First-principles data

HSE12 run on intermetallic RhCu5(10-10) surface in R32, slab thickness = 6.4 Å finished: average DOS within approximately ±0.2 eV of the Fermi level = 0.319 states/eV per atom
r²SCAN+D3(BJ)-ATM+SOC run on Y2IrSi (yttrium iridium silicide) in Amm2 finished: average DOS within approximately ±0.2 eV of the Fermi level = 0.621 states/eV per atom, mean magnitude of the group velocity on the Fermi surface = 3.157 10⁵ m/s